Relaxed structures from a DFT study of Sb substituting for Si at the coincidence interface of Si-terminated CoSi2(111) with N-terminated wurtzite AlN(000-1)

They can include metastable forms and reference structures, such as a clean host or a free molecule. Learned potentials proposed many of the starting structures, and made any amorphous part.

A periodic cell (Al52Co36N52SbSi71), relaxed in r2SCAN with the first 53 atoms held:
212
Lattice="11.2757 0 0 -5.6379 9.765 0 -1.1469 0.1713 22.6088" pbc="T T T"
Co 1.336 0.037 0.411
Co 5.09 0.062 0.425
Co 3.143 3.246 0.444
Co -0.554 3.274 0.433
Co -2.417 6.636 0.377
Co 5.113 6.554 0.401
Co 3.284 9.759 0.373
Co 6.971 3.286 0.582
Si -0.534 5.492 1.172
Si 3.195 5.456 1.185
Si 1.358 8.713 1.197
Si 5.07 2.213 1.343
Si 8.859 2.172 1.307
Si 6.989 5.485 1.274
Si 5.119 8.709 1.316
Si -2.42 8.757 1.317
Si 1.305 2.182 1.351
N 0.176 6.709 19.482
N 4.488 2.232 19.63
N 7.559 2.936 19.614
N -0.649 3.712 19.625
N 2.351 4.533 19.625
N 5.415 5.24 19.62
N -2.798 5.924 19.609
N 3.19 7.514 19.621
N -2.012 8.928 19.637
N 0.988 9.7 19.614
N 9.715 0.719 19.677
N 1.488 1.466 19.693
N -5.023 8.213 19.681
Al 6.229 1.706 20.177
Al 4.09 4 20.186
Al 7.144 4.7 20.184
Al -1.04 5.482 20.207
Al 1.856 6.281 20.202
Al -0.272 8.388 20.196
Al 3.259 0.918 20.273
Al -1.973 2.517 20.271
Al 1.117 3.248 20.291
Al 4.889 6.96 20.266
Al -3.301 7.631 20.295
Al 2.716 9.279 20.291
Al 0.179 0.21 20.4
Si 0.177 4.501 22.486
Si -5.459 7.832 22.547
Si 2.111 7.807 22.468
Si -1.71 7.852 22.473
Si -1.66 1.294 22.553
Si 2.057 1.276 22.568
Si 5.848 1.311 22.583
Si 3.943 4.515 22.59
Si -3.594 4.557 22.588
Co 0.189 6.721 22.59
Si 8.866 0.026 2.748
Si -2.419 6.574 2.742
Si 1.35 6.563 2.713
Si 1.34 0.033 2.79
Si 5.093 0.051 2.774
Si -0.534 3.27 2.771
Si 3.206 3.263 2.801
Si 6.979 3.277 2.842
Si 5.098 6.564 2.754
Co -0.507 5.481 3.433
Co 3.2 5.471 3.445
Co 6.972 5.487 3.516
Co 1.337 8.717 3.479
Co 1.323 2.173 3.622
Co 5.095 2.188 3.619
Co 8.879 2.165 3.571
Co -2.412 8.727 3.571
Co 5.087 8.733 3.587
Si -2.399 4.387 4.178
Si 1.342 4.375 4.292
Si 5.08 4.397 4.284
Si -0.528 7.634 4.303
Si 3.201 7.627 4.316
Si -4.304 7.654 4.324
Si -0.543 1.106 4.446
Si 3.216 1.112 4.432
Si 6.996 1.098 4.376
Si -0.502 5.486 5.728
Si 3.192 5.467 5.737
Si 8.88 2.171 5.83
Si 6.958 5.518 5.764
Si -2.378 8.706 5.834
Si 1.347 8.717 5.798
Si 1.337 2.189 5.885
Si 5.124 2.186 5.869
Si 5.036 8.762 5.878
Co -2.415 4.414 6.417
Co 1.357 4.401 6.611
Co 5.079 4.432 6.61
Co -0.496 7.604 6.647
Co 3.15 7.601 6.621
Co -4.316 7.669 6.639
Co 3.288 1.123 6.785
Co 7.074 1.103 6.806
Co -0.631 1.136 6.963
Si 7.009 3.345 7.091
Si -0.559 3.388 7.136
Si 5.052 6.585 7.144
Si -2.433 6.521 7.168
Si 3.208 3.304 7.254
Si -0.481 9.771 7.278
Si 1.321 6.477 7.473
Si 3.19 9.6 7.59
Sb -4.233 9.807 7.874
Si -2.426 4.152 8.713
Si 5.19 3.744 8.783
Si 1.42 4.218 8.9
Si -4.479 7.196 8.908
Si 3.198 7.246 8.878
Si -0.632 7.283 8.908
Si 6.929 0.541 9.035
Co 7.125 2.764 9.237
Si 10.397 0.738 9.29
Co -0.547 3.054 9.312
Co 5.038 5.902 9.265
Co 3.368 2.55 9.409
Co -2.542 6.253 9.398
Co -0.972 9.54 9.456
Co 1.454 6.271 10.079
Si 6.989 4.887 10.191
Co 2.92 9.107 10.154
Si 5.432 1.797 10.336
Si -0.719 5.2 10.293
Si 8.92 2.192 10.366
Si 1.198 2.341 10.447
Si 3.539 4.569 10.361
Co -4.808 9.595 10.373
Si 4.952 7.783 10.5
Si -2.936 8.138 10.499
Si 0.64 8.422 10.526
Si 2.981 0.742 10.631
N 6.029 1.767 12.125
N 9.158 2.39 12.146
N 3.956 4.127 12.137
N 7.051 4.788 12.052
N -1.038 5.357 12.114
N 1.079 3.045 12.169
N 1.898 6.202 12.208
N 4.954 7.142 12.207
N -0.088 8.469 12.219
N 2.759 9.257 12.242
N 0.221 0.191 12.339
N -3.127 7.759 12.272
N 3.21 0.934 12.406
Al -2.801 5.939 12.641
Al 7.42 2.994 12.653
Al -0.695 3.58 12.678
Al 5.32 5.339 12.675
Al 3.146 7.507 12.744
Al 9.739 0.64 12.757
Al 4.384 2.336 12.814
Al 2.233 4.478 12.781
Al 0.223 6.674 12.756
Al -4.933 8.268 12.835
Al 1.084 9.824 12.803
Al 1.467 1.375 12.95
Al -1.83 8.983 12.869
N 7.512 2.976 14.578
N -0.693 3.667 14.591
N 5.363 5.246 14.596
N -2.849 5.942 14.572
N 9.728 0.709 14.671
N 4.481 2.269 14.693
N 2.304 4.451 14.669
N 0.158 6.71 14.655
N 3.204 7.48 14.662
N -4.985 8.207 14.717
N -1.946 8.973 14.726
N 1.038 9.776 14.682
N 1.481 1.45 14.793
Al -2.015 2.451 15.215
Al 7.102 4.729 15.195
Al -1.131 5.426 15.191
Al 1.91 6.223 15.222
Al 4.945 6.989 15.246
Al 2.782 9.24 15.245
Al 0.17 0.191 15.304
Al 3.224 0.964 15.307
Al 6.224 1.753 15.256
Al 1.025 3.203 15.29
Al 4.057 4.015 15.26
Al -3.258 7.692 15.256
Al -0.225 8.474 15.263
N 6.235 1.727 17.149
N -1.994 2.462 17.124
N 7.116 4.716 17.107
N -1.125 5.436 17.081
N 1.923 6.23 17.106
N 4.946 6.983 17.148
N -0.255 8.474 17.132
N 2.774 9.243 17.144
N 0.173 0.202 17.196
N 3.215 0.954 17.191
N 1.048 3.216 17.174
N 4.077 3.993 17.153
N -3.285 7.697 17.151
Al 0.175 6.706 17.632
Al 4.498 2.229 17.738
Al 7.555 2.962 17.717
Al -0.687 3.706 17.73
Al 2.336 4.495 17.732
Al 5.392 5.24 17.724
Al -2.836 5.949 17.713
Al 3.205 7.492 17.721
Al -1.993 8.952 17.74
Al 1.034 9.721 17.722
Al 9.717 0.712 17.769
Al 1.473 1.457 17.784
Al -5.02 8.218 17.772

A periodic cell (Al52Co36N52SbSi71), relaxed in r2SCAN with the first 53 atoms held:
212
Lattice="11.2757 0 0 -5.6379 9.765 0 -1.1469 0.1713 22.6088" pbc="T T T"
Co 1.336 0.037 0.411
Co 5.09 0.062 0.425
Co 3.143 3.246 0.444
Co -0.554 3.274 0.433
Co -2.417 6.636 0.377
Co 5.113 6.554 0.401
Co 3.284 9.759 0.373
Co 6.971 3.286 0.582
Si -0.534 5.492 1.172
Si 3.195 5.456 1.185
Si 1.358 8.713 1.197
Si 5.07 2.213 1.343
Si 8.859 2.172 1.307
Si 6.989 5.485 1.274
Si 5.119 8.709 1.316
Si -2.42 8.757 1.317
Si 1.305 2.182 1.351
N 0.176 6.709 19.482
N 4.488 2.232 19.63
N 7.559 2.936 19.614
N -0.649 3.712 19.625
N 2.351 4.533 19.625
N 5.415 5.24 19.62
N -2.798 5.924 19.609
N 3.19 7.514 19.621
N -2.012 8.928 19.637
N 0.988 9.7 19.614
N 9.715 0.719 19.677
N 1.488 1.466 19.693
N -5.023 8.213 19.681
Al 6.229 1.706 20.177
Al 4.09 4 20.186
Al 7.144 4.7 20.184
Al -1.04 5.482 20.207
Al 1.856 6.281 20.202
Al -0.272 8.388 20.196
Al 3.259 0.918 20.273
Al -1.973 2.517 20.271
Al 1.117 3.248 20.291
Al 4.889 6.96 20.266
Al -3.301 7.631 20.295
Al 2.716 9.279 20.291
Al 0.179 0.21 20.4
Si 0.177 4.501 22.486
Si -5.459 7.832 22.547
Si 2.111 7.807 22.468
Si -1.71 7.852 22.473
Si -1.66 1.294 22.553
Si 2.057 1.276 22.568
Si 5.848 1.311 22.583
Si 3.943 4.515 22.59
Si -3.594 4.557 22.588
Co 0.189 6.721 22.59
Si 1.351 6.544 2.703
Si 5.092 6.536 2.741
Si -2.426 6.561 2.734
Si 3.231 9.766 2.748
Si 5.082 0.03 2.773
Si -0.535 3.24 2.769
Si 3.212 3.251 2.794
Si 6.965 3.257 2.839
Si -4.311 9.783 2.782
Co -0.508 5.453 3.406
Co 3.197 5.455 3.462
Co 6.968 5.472 3.507
Co 1.336 8.692 3.469
Co 8.859 2.143 3.556
Co 1.343 2.166 3.602
Co 5.087 2.159 3.626
Co -2.445 8.717 3.568
Co 5.087 8.683 3.572
Si -2.401 4.362 4.136
Si -0.551 7.61 4.229
Si 1.339 4.348 4.274
Si 5.079 4.368 4.266
Si -4.315 7.623 4.341
Si 3.194 7.613 4.325
Si -0.537 1.075 4.359
Si 3.206 1.087 4.434
Si 6.984 1.059 4.365
Si -0.518 5.396 5.684
Si 6.952 5.449 5.737
Si 8.876 2.058 5.82
Si 3.192 5.436 5.759
Si -2.461 8.702 5.837
Si 1.31 8.665 5.794
Si 1.36 2.132 5.87
Si 5.11 2.099 5.881
Si 5.065 8.691 5.855
Co -2.41 4.303 6.366
Co -0.586 7.552 6.49
Co 1.358 4.343 6.605
Co 5.105 4.38 6.581
Co 3.142 7.59 6.639
Co -0.528 1.056 6.694
Co -4.325 7.613 6.724
Co 3.211 1.039 6.837
Co 7.04 1.001 6.823
Si 7.04 3.235 7.063
Si -0.558 3.258 7.143
Si -2.44 6.418 7.053
Si 3.233 3.232 7.229
Si 5.037 6.522 7.154
Si 1.18 6.479 7.258
Si -0.538 9.668 7.297
Si 3.315 9.707 7.534
Si -4.325 9.798 7.498
Si -2.457 4.193 8.641
Si 5.286 3.695 8.697
Si -0.99 7.424 8.728
Si 1.686 4.21 8.873
Si -4.68 7.782 8.922
Si -0.535 1.194 8.951
Si 6.954 0.446 9.085
Sb 3.01 7.219 9.121
Co 7.209 2.728 9.254
Co -2.998 6.341 9.269
Co 3.408 2.645 9.444
Co -0.419 3.562 9.374
Co 5.28 5.914 9.354
Co -1.129 9.621 9.465
Co 0.8 6.251 9.653
Co 3.486 9.647 9.995
Si 5.489 1.808 10.345
Si 9.107 2.28 10.341
Si 7.009 4.767 10.302
Si -1.176 5.467 10.342
Si 1.183 2.476 10.443
Co -4.976 9.678 10.361
Si 3.931 4.461 10.473
Si -2.989 8.24 10.47
Si 0.315 8.36 10.477
Si 2.888 0.838 10.607
Si 4.99 7.823 10.619
N 6.06 1.777 12.138
N 9.223 2.467 12.146
N 7.074 4.786 12.135
N 1.087 3.123 12.182
N 4.045 4.14 12.229
N -1.14 5.472 12.16
N -0.123 8.48 12.226
N 2.796 9.306 12.203
N 1.926 6.24 12.309
N 4.968 7.18 12.279
N -3.159 7.826 12.251
N 0.23 0.255 12.367
N 3.186 0.99 12.386
Al 7.467 2.993 12.681
Al -0.686 3.683 12.672
Al -2.853 6.019 12.725
Al 9.745 0.7 12.755
Al 4.42 2.328 12.844
Al 2.274 4.526 12.795
Al 5.367 5.381 12.766
Al 0.235 6.699 12.775
Al 3.138 7.563 12.788
Al 1.111 9.822 12.757
Al -4.926 8.344 12.88
Al -1.858 9.034 12.867
Al 1.463 1.45 12.965
N 7.53 2.996 14.599
N -0.682 3.724 14.593
N -2.866 5.993 14.623
N 9.735 0.752 14.68
N 4.497 2.281 14.711
N 2.33 4.467 14.686
N 5.378 5.281 14.655
N 0.154 6.742 14.672
N 3.222 7.528 14.695
N -4.98 8.251 14.747
N -1.952 9.008 14.726
N 1.046 9.789 14.656
N 1.485 1.491 14.807
Al -1.995 2.49 15.223
Al 7.111 4.747 15.23
Al -1.132 5.468 15.209
Al 1.92 6.251 15.206
Al 0.17 0.236 15.317
Al 3.224 0.993 15.321
Al 6.242 1.759 15.258
Al 1.033 3.244 15.3
Al 4.07 4.029 15.28
Al 4.951 7.029 15.28
Al -3.259 7.737 15.292
Al -0.224 8.504 15.26
Al 2.789 9.28 15.251
N -1.986 2.483 17.131
N 7.122 4.727 17.128
N -1.124 5.455 17.092
N 1.928 6.246 17.102
N -0.254 8.494 17.131
N 0.175 0.224 17.205
N 3.216 0.97 17.2
N 6.242 1.736 17.151
N 1.05 3.237 17.181
N 4.084 4.004 17.167
N 4.951 7.002 17.169
N -3.283 7.719 17.172
N 2.775 9.265 17.151
Al 0.181 6.723 17.63
Al 4.505 2.24 17.742
Al 7.561 2.971 17.722
Al -0.683 3.725 17.736
Al 2.34 4.513 17.732
Al 5.396 5.254 17.732
Al -2.833 5.965 17.722
Al 3.204 7.509 17.721
Al -1.988 8.97 17.748
Al 1.037 9.734 17.727
Al 9.719 0.73 17.773
Al 1.475 1.476 17.788
Al -5.019 8.239 17.783

A periodic cell (Al52Co36N52SbSi71), relaxed in r2SCAN with the first 53 atoms held:
212
Lattice="11.2757 0 0 -5.6379 9.765 0 -1.1469 0.1713 22.6088" pbc="T T T"
Co 1.336 0.037 0.411
Co 5.09 0.062 0.425
Co 3.143 3.246 0.444
Co -0.554 3.274 0.433
Co -2.417 6.636 0.377
Co 5.113 6.554 0.401
Co 3.284 9.759 0.373
Co 6.971 3.286 0.582
Si -0.534 5.492 1.172
Si 3.195 5.456 1.185
Si 1.358 8.713 1.197
Si 5.07 2.213 1.343
Si 8.859 2.172 1.307
Si 6.989 5.485 1.274
Si 5.119 8.709 1.316
Si -2.42 8.757 1.317
Si 1.305 2.182 1.351
N 0.176 6.709 19.482
N 4.488 2.232 19.63
N 7.559 2.936 19.614
N -0.649 3.712 19.625
N 2.351 4.533 19.625
N 5.415 5.24 19.62
N -2.798 5.924 19.609
N 3.19 7.514 19.621
N -2.012 8.928 19.637
N 0.988 9.7 19.614
N 9.715 0.719 19.677
N 1.488 1.466 19.693
N -5.023 8.213 19.681
Al 6.229 1.706 20.177
Al 4.09 4 20.186
Al 7.144 4.7 20.184
Al -1.04 5.482 20.207
Al 1.856 6.281 20.202
Al -0.272 8.388 20.196
Al 3.259 0.918 20.273
Al -1.973 2.517 20.271
Al 1.117 3.248 20.291
Al 4.889 6.96 20.266
Al -3.301 7.631 20.295
Al 2.716 9.279 20.291
Al 0.179 0.21 20.4
Si 0.177 4.501 22.486
Si -5.459 7.832 22.547
Si 2.111 7.807 22.468
Si -1.71 7.852 22.473
Si -1.66 1.294 22.553
Si 2.057 1.276 22.568
Si 5.848 1.311 22.583
Si 3.943 4.515 22.59
Si -3.594 4.557 22.588
Co 0.189 6.721 22.59
Si 5.094 6.545 2.745
Si -2.421 6.57 2.742
Si 1.349 6.551 2.707
Si 3.232 9.779 2.745
Si 1.341 0.029 2.789
Si 5.084 0.044 2.773
Si -0.53 3.255 2.773
Si 3.202 3.252 2.794
Si 6.965 3.265 2.843
Co -0.505 5.467 3.426
Co 3.195 5.452 3.443
Co 6.967 5.476 3.512
Co 1.333 8.707 3.461
Co 1.335 2.169 3.63
Co 5.075 2.175 3.627
Co 8.87 2.153 3.556
Co -2.422 8.726 3.585
Co 5.096 8.708 3.567
Si -2.4 4.376 4.145
Si 6.977 1.09 4.349
Si 1.341 4.358 4.305
Si 5.077 4.382 4.287
Si -4.3 7.637 4.325
Si -0.541 7.622 4.28
Si 3.202 7.609 4.28
Si -0.535 1.088 4.396
Si 3.203 1.097 4.465
Si 3.189 5.443 5.733
Si -0.494 5.458 5.722
Si 8.878 2.142 5.805
Si 6.954 5.497 5.758
Si 1.315 8.683 5.755
Si 5.099 8.716 5.837
Si 1.35 2.127 5.923
Si 5.083 2.162 5.887
Si -2.419 8.719 5.875
Co -2.412 4.377 6.373
Co 1.359 4.381 6.649
Co 5.076 4.418 6.614
Co -0.502 7.592 6.596
Co 3.157 7.584 6.567
Co -4.303 7.663 6.672
Co -0.552 1.069 6.795
Co 7.027 1.095 6.764
Co 3.205 1.059 6.895
Si -0.571 3.332 7.124
Si 7.015 3.326 7.077
Si -2.414 6.497 7.126
Si 5.056 6.58 7.14
Si 3.164 9.651 7.243
Si 3.211 3.269 7.288
Si -0.503 9.748 7.291
Si 1.305 6.505 7.434
Si -4.281 9.735 7.657
Si -2.407 4.243 8.643
Si 5.248 3.732 8.774
Si 3.198 7.238 8.821
Si 1.466 4.348 8.93
Si -0.682 7.372 8.859
Si 6.986 0.501 9.018
Si -4.538 7.479 8.951
Sb 10.302 0.716 9.247
Co 7.186 2.768 9.244
Co 5.081 5.896 9.249
Co -2.605 6.324 9.349
Co 3.462 2.522 9.421
Co -0.483 3.26 9.362
Co -1.023 9.606 9.455
Co 1.407 6.393 10.059
Si 7.016 4.928 10.197
Co 2.774 8.893 10.236
Si 5.506 1.793 10.342
Si -0.761 5.334 10.306
Co -4.754 9.473 10.278
Si 1.284 2.456 10.434
Si 8.986 2.524 10.424
Si 3.629 4.54 10.364
Si 4.878 7.704 10.542
Si -2.9 8.156 10.517
Si 2.94 0.749 10.62
Si 0.545 8.48 10.552
N 6.049 1.781 12.135
N 3.978 4.144 12.144
N 7.065 4.806 12.066
N -1.044 5.413 12.132
N 9.183 2.456 12.186
N 1.105 3.084 12.176
N 1.896 6.228 12.215
N 4.961 7.137 12.25
N 0.221 0.211 12.302
N -3.118 7.78 12.289
N -0.111 8.498 12.258
N 2.762 9.282 12.288
N 3.197 0.95 12.397
Al 7.421 3.016 12.684
Al -0.663 3.641 12.693
Al 5.34 5.347 12.704
Al -2.802 5.968 12.668
Al 9.747 0.667 12.757
Al 4.386 2.34 12.806
Al 2.255 4.513 12.787
Al 0.228 6.707 12.776
Al 3.144 7.529 12.76
Al -4.929 8.295 12.824
Al 1.09 9.838 12.821
Al 1.459 1.395 12.94
Al -1.841 9.01 12.891
N 7.516 2.991 14.597
N -0.68 3.696 14.6
N 5.372 5.255 14.616
N -2.848 5.96 14.592
N 9.736 0.732 14.672
N 4.483 2.281 14.688
N 2.316 4.47 14.674
N 0.164 6.73 14.672
N 3.209 7.494 14.677
N -4.984 8.229 14.713
N -1.949 8.993 14.744
N 1.038 9.793 14.699
N 1.479 1.468 14.787
Al -2.005 2.472 15.219
Al 7.108 4.743 15.213
Al -1.126 5.449 15.204
Al 1.916 6.24 15.232
Al 4.95 7.005 15.249
Al 2.787 9.257 15.244
Al 0.173 0.208 15.306
Al 3.221 0.983 15.31
Al 6.224 1.766 15.266
Al 1.034 3.221 15.292
Al 4.064 4.024 15.266
Al -3.261 7.711 15.264
Al -0.225 8.492 15.273
N -1.99 2.472 17.127
N 7.119 4.724 17.119
N -1.123 5.446 17.09
N 1.925 6.238 17.114
N -0.254 8.484 17.14
N 2.777 9.253 17.146
N 0.175 0.212 17.197
N 3.214 0.966 17.194
N 6.235 1.736 17.156
N 1.051 3.225 17.175
N 4.08 4 17.157
N 4.95 6.992 17.151
N -3.286 7.706 17.157
Al 0.178 6.715 17.635
Al 4.498 2.236 17.742
Al 7.558 2.969 17.72
Al -0.684 3.715 17.732
Al 2.339 4.503 17.734
Al 5.394 5.248 17.727
Al -2.834 5.958 17.717
Al 3.208 7.502 17.721
Al -1.993 8.961 17.741
Al 1.037 9.729 17.723
Al 9.719 0.72 17.769
Al 1.474 1.466 17.785
Al -5.019 8.226 17.774

A periodic cell (Al52Co36N52SbSi71), relaxed in r2SCAN with the first 53 atoms held:
212
Lattice="11.2757 0 0 -5.6379 9.765 0 -1.1469 0.1713 22.6088" pbc="T T T"
Co 1.336 0.037 0.411
Co 5.09 0.062 0.425
Co 3.143 3.246 0.444
Co -0.554 3.274 0.433
Co -2.417 6.636 0.377
Co 5.113 6.554 0.401
Co 3.284 9.759 0.373
Co 6.971 3.286 0.582
Si -0.534 5.492 1.172
Si 3.195 5.456 1.185
Si 1.358 8.713 1.197
Si 5.07 2.213 1.343
Si 8.859 2.172 1.307
Si 6.989 5.485 1.274
Si 5.119 8.709 1.316
Si -2.42 8.757 1.317
Si 1.305 2.182 1.351
N 0.176 6.709 19.482
N 4.488 2.232 19.63
N 7.559 2.936 19.614
N -0.649 3.712 19.625
N 2.351 4.533 19.625
N 5.415 5.24 19.62
N -2.798 5.924 19.609
N 3.19 7.514 19.621
N -2.012 8.928 19.637
N 0.988 9.7 19.614
N 9.715 0.719 19.677
N 1.488 1.466 19.693
N -5.023 8.213 19.681
Al 6.229 1.706 20.177
Al 4.09 4 20.186
Al 7.144 4.7 20.184
Al -1.04 5.482 20.207
Al 1.856 6.281 20.202
Al -0.272 8.388 20.196
Al 3.259 0.918 20.273
Al -1.973 2.517 20.271
Al 1.117 3.248 20.291
Al 4.889 6.96 20.266
Al -3.301 7.631 20.295
Al 2.716 9.279 20.291
Al 0.179 0.21 20.4
Si 0.177 4.501 22.486
Si -5.459 7.832 22.547
Si 2.111 7.807 22.468
Si -1.71 7.852 22.473
Si -1.66 1.294 22.553
Si 2.057 1.276 22.568
Si 5.848 1.311 22.583
Si 3.943 4.515 22.59
Si -3.594 4.557 22.588
Co 0.189 6.721 22.59
Si 8.876 0.022 2.744
Si -2.424 6.579 2.739
Si 1.352 6.56 2.705
Si 5.1 6.566 2.75
Si 1.336 0.034 2.784
Si 5.088 0.044 2.771
Si -0.53 3.262 2.771
Si 3.201 3.256 2.799
Si 6.971 3.27 2.844
Co -0.508 5.477 3.415
Co 3.202 5.472 3.433
Co 6.97 5.489 3.511
Co 1.345 8.713 3.465
Co 1.325 2.167 3.637
Co 5.08 2.172 3.627
Co 8.877 2.161 3.564
Co -2.427 8.735 3.575
Co 5.096 8.732 3.596
Si -2.398 4.385 4.148
Si 1.344 4.374 4.271
Si 5.081 4.393 4.254
Si -0.534 7.639 4.255
Si 3.21 7.628 4.307
Si -4.306 7.655 4.344
Si -0.544 1.101 4.439
Si 6.996 1.089 4.355
Si 3.193 1.101 4.46
Si -0.498 5.486 5.704
Si 3.204 5.473 5.717
Si 8.883 2.146 5.82
Si 6.953 5.526 5.757
Si 1.353 8.71 5.78
Si 1.324 2.117 5.936
Si 5.108 2.134 5.872
Si -2.442 8.732 5.855
Si 5.077 8.774 5.907
Co -2.416 4.411 6.376
Co -0.525 7.629 6.541
Co 1.37 4.399 6.551
Co 5.084 4.414 6.561
Co 3.178 7.598 6.608
Co -4.315 7.696 6.7
Co 7.065 1.084 6.778
Co 3.172 1.038 6.911
Co -0.598 1.114 6.965
Si 7.035 3.325 7.046
Si -0.576 3.375 7.095
Si -2.409 6.521 7.114
Si 3.248 3.235 7.185
Si 5.062 6.57 7.162
Si -0.507 9.753 7.268
Si 1.276 6.578 7.353
Si 3.188 9.596 7.574
Si -4.354 9.759 7.755
Si 5.27 3.731 8.67
Si -2.423 4.196 8.681
Si -0.736 7.416 8.831
Si 3.161 7.226 8.883
Si 6.924 0.559 9.003
Sb 1.532 4.292 9.008
Si -4.577 7.465 8.958
Si -0.826 0.719 9.225
Co 7.168 2.776 9.218
Co -0.599 3.039 9.29
Co 5.047 5.885 9.3
Co -2.655 6.31 9.326
Co 3.493 2.517 9.407
Co -1.044 9.669 9.431
Co 1.175 6.565 9.922
Co 2.87 9.11 10.144
Si 6.995 4.899 10.197
Si -0.861 5.332 10.294
Co -4.817 9.51 10.278
Si 5.496 1.84 10.355
Si 8.927 2.154 10.36
Si 1.056 2.191 10.469
Si 3.905 4.377 10.481
Si 4.873 7.777 10.517
Si -2.909 8.16 10.485
Si 0.482 8.557 10.537
Si 2.928 0.757 10.615
N 6.049 1.772 12.141
N 9.159 2.384 12.142
N 7.064 4.795 12.068
N -1.07 5.38 12.118
N 1.058 3.026 12.153
N 4.017 4.096 12.232
N 1.899 6.201 12.179
N 4.948 7.146 12.224
N 2.753 9.254 12.247
N 0.219 0.201 12.322
N -3.124 7.776 12.265
N -0.119 8.51 12.256
N 3.191 0.945 12.397
Al 7.435 3.002 12.666
Al -0.707 3.594 12.662
Al 5.357 5.362 12.728
Al -2.811 5.961 12.663
Al 0.229 6.692 12.726
Al 3.129 7.501 12.743
Al 9.736 0.636 12.757
Al 2.229 4.48 12.75
Al -4.933 8.282 12.823
Al 1.095 9.83 12.823
Al 4.402 2.296 12.853
Al -1.853 9.002 12.889
Al 1.461 1.378 12.971
N 7.516 2.982 14.589
N -0.695 3.677 14.581
N 2.305 4.449 14.649
N 5.372 5.255 14.627
N -2.854 5.954 14.585
N 0.157 6.718 14.639
N 9.729 0.711 14.672
N 4.485 2.258 14.718
N 3.204 7.482 14.665
N -4.987 8.216 14.712
N -1.955 8.982 14.742
N 1.042 9.781 14.698
N 1.479 1.454 14.806
Al -2.01 2.456 15.216
Al 7.109 4.733 15.214
Al -1.129 5.437 15.185
Al 1.906 6.224 15.208
Al 0.167 0.194 15.31
Al 3.22 0.966 15.329
Al 6.232 1.754 15.273
Al 1.022 3.212 15.286
Al 4.056 4.016 15.26
Al 4.943 7 15.255
Al -3.265 7.7 15.266
Al -0.227 8.476 15.262
Al 2.785 9.24 15.251
N -1.991 2.464 17.125
N 7.119 4.717 17.118
N -1.124 5.439 17.078
N 1.922 6.229 17.099
N -0.256 8.475 17.132
N 2.775 9.244 17.148
N 0.172 0.204 17.2
N 3.213 0.957 17.204
N 6.238 1.729 17.16
N 1.047 3.221 17.171
N 4.075 3.995 17.153
N 4.946 6.987 17.153
N -3.288 7.7 17.158
Al 0.176 6.707 17.631
Al 4.498 2.232 17.742
Al 7.559 2.963 17.722
Al -0.686 3.711 17.73
Al 2.335 4.498 17.732
Al 5.392 5.242 17.725
Al -2.834 5.952 17.716
Al 3.203 7.492 17.721
Al -1.993 8.953 17.743
Al 1.034 9.721 17.724
Al 9.716 0.714 17.771
Al 1.47 1.461 17.786
Al -5.021 8.221 17.777
